compound, case, theory, remark, result
oxygen vacancy near the a-SiO2/a-InGaZnO4 interface (model 2), "a-SiO2 side, 4.4 Å from interface 2, site with 2 Si nearest neighbors", TASK, one site in one model; a metastable level in HSE06; the same calculation in HSE06 missed its lab check, transition level above valence band of amorphous InGaZnO4 (+2/+1) 1.79 eV
O vacancy with added N near the amorphous Al2O3/amorphous InGaZnO4 interface, 1.4 Å from interface 2 on the amorphous Al2O3 side, TASK, one site in one model; the same calculation in HSE06 missed its lab check, transition level above valence band of amorphous InGaZnO4 (0/-1) 1.27 eV